Calculated properties

[PBEsol] calcium silver phosphide (CaAgP) (space group P6̄2m, #189), (101̄0) surface plane, film thickness 12.0 Å: mean nearest-neighbor separation = 2.673 Å, slab thickness d between the centres of the outermost atoms = 10.90 Å, shortest interatomic distance d_min = 2.545 Å